Simulation summary

Crystal & Space group & Case & Functional & Remark & Formation energy [eV] \\
\hline
Cs2S3Si & C2/m & V_Si^0 center, vs. pure elements, 36 atoms/cell & HSE & - & 4.76 \\
TiNb3CN3 & Pm-3m & neutral C vacancy, 32-atom cell, from the pure elements & HSE & doubtful: it includes the strain energy of another functional's geometry & -0.13 \\
AlC4HfNb6 & P-6m2 & V_Nb^0 center (site 3 of 3), vs. pure elements, 48 atoms/cell & r²SCAN & - & 5.28 \\
Ba2Pt3Ga & Pmm2 & neutral Ba interstitial, 24-atom cell, from the pure elements & r2SCAN+SOC & doubtful: it includes the strain energy of another functional's geometry & 1.80 \\